First-principles data

## Li₂SnV₂O₆ (space group Pnma, #62), u: 8.0, double counting: following, bands: pbesol, kelvin: 600
PBEsol+DMFT at 600 K with U = 8 eV, paramagnetic results
paramagnet's gap by DMFT: 1.7 eV
paramagnet's largest lasting local moment along one axis by DMFT: 1.95 μB
largest instantaneous local moment along one axis by DMFT: 2.13 μB

## MgMoF8 (space group P2/c)
HSE06+D3 results
energy of formation: -2.82 eV per atom